Simulation summary

PET-OMAD-S (machine-learned potential) run on orthorhombic Pb2Si3Ge5 (Imm2) finished: formation energy = 0.16 eV atom⁻¹
LDA run on rhombohedral Y4Ti3SnO14 (R-3m) (remark: doubtful: it includes the strain energy of another functional's geometry) finished: formation energy = -3.57 eV atom⁻¹
MACE-MPA-0 (machine-learned potential) run on rhombohedral TiSeTe (R3m) (remark: doubtful: it includes the strain energy of another functional's geometry) finished: formation energy = -0.84 eV atom⁻¹
PET-OMat-S (machine-learned potential) run on Ni2SiGe (Pmc21) finished: formation energy = -0.36 eV atom⁻¹
GGA-PBEsol run on KLaHf2O6 (Imm2) (remark: doubtful: it includes the strain energy of another functional's geometry) finished: formation energy = -3.41 eV atom⁻¹
GGA-PBE run on B19 MoIr (Pmma) finished: formation energy = -0.34 eV atom⁻¹
PET-OMAD-S (machine-learned potential) run on Zr3Se4S2, atomically thin sheet finished: formation energy = -1.41 eV atom⁻¹
LDA run on orthorhombic MnFePtNi9 (Amm2) (remark: doubtful: it includes the strain energy of another functional's geometry) finished: formation energy = -0.03 eV atom⁻¹